DFT results

Within HSE06 on r2SCAN+rVV10 geometries, polar orthorhombic (Pca21) ZrO2 with Al on 6.25% of the cation sites and compensating vacancies on 1.56% of the O sites, with the dopants filling adjacent cation planes in turn, normal to the polar phase's b axis (stress-free, Zr30Al2O63 cell, uniform polarization reversal through the tetragonal structure) (remark: not checked against measurements; the path passes a structure below both polar states) is found to have a polarisation switching barrier of 10.0 meV per formula unit. Within GGA-PBEsol, calcium- and silicon-codoped wurtzite Al$_{0.75}$Sc$_{0.25}$N, with 4.17% and 4.17% of cation sites occupied, respectively (stress-free, one quasi-random Al32Sc12Si2Ca2N48 cell, uniform polarization reversal through the layered hexagonal structure) (remark: not checked against measurements) is found to have a polarisation switching barrier of 102.7 meV per formula unit, an energy difference between the reversed and initial states at fixed dopant positions of 15.0 meV per formula unit and a P$_s$ along c (ΔP/2) of 113.8 μC cm⁻². Within GGA-PBEsol, polar orthorhombic (Pca21) Hf0.5Zr0.5O2 with Sr on 3.12% of the cation sites and compensating vacancies on 1.56% of the O sites ((001) film at -3% biaxial strain, one quasi-random Zr16Hf15SrO63 cell, uniform polarization reversal with the polar and spacer layers swapping roles) (remark: not checked against measurements) is found to have a polarisation switching barrier of 63.6 meV per formula unit, an energy difference between the reversed and initial states at fixed dopant positions of 29.2 meV per formula unit and a P$_s$ along c (ΔP/2) of 58.4 μC cm⁻². polar orthorhombic (Pca21) HfO2 with Y on 12.5% of the cation sites and compensating vacancies on 3.12% of the O sites ((001) film at 0% biaxial strain, one quasi-random Hf28Y4O62 cell, uniform polarization reversal through the tetragonal structure) was studied in HSE06 on r2SCAN+rVV10 geometries (remark: not checked against measurements; the tetragonal structure is distorted), where its polarisation switching barrier equals 37.2 meV per formula unit. wurtzite Al$_{0.67}$Sc$_{0.33}$N in which Hf replaces 8.33% of the cations and C replaces 8.33% of the anions (stress-free, one quasi-random Al28Sc16Hf4C4N44 cell, uniform polarization reversal through the layered hexagonal structure) was studied in HSE06 on r2SCAN+rVV10 geometries (remark: not checked against measurements), where its polarisation switching barrier equals 69.6 meV per formula unit. orthorhombic Pca2_1 HfO$_2$:Sr (3.12% of cation sites) with compensating vacancies on 1.56% and additional uncompensated vacancies on 1.56% of the O sites (stress-free, one quasi-random Hf31SrO62 cell, uniform polarization reversal through the tetragonal structure) was studied in LDA (remark: not checked against measurements; the tetragonal structure is distorted), where its polarisation switching barrier equals 73.1 meV per formula unit, its energy difference between the reversed and initial states at fixed dopant positions equals 36.5 meV per formula unit and its P$_s$ along c (ΔP/2) equals 51.9 μC cm⁻². wurtzite GaN with Ca on 25% of the cation sites and Nb on 12.5% of the cation sites (stress-free, one quasi-random Ga30Ca12Nb6N48 cell, lowest unconstrained path found for polarization reversal in 48 formula units) was studied in r2SCAN+rVV10 (remark: not checked against measurements), where its polarisation switching barrier equals 53.6 meV per formula unit. Within LDA, wz-AlN containing substitutional C and O at anion-site fractions of 4.17% and 4.17%, respectively (stress-free, Al48C2N44O2 cell, uniform polarization reversal through the layered hexagonal structure) (remark: not checked against measurements) is found to have a polarisation switching barrier of 174.7 meV per formula unit, an energy difference between the reversed and initial states at fixed dopant positions of 0.0 meV per formula unit and a P$_s$ along c (ΔP/2) of 134.7 μC cm⁻².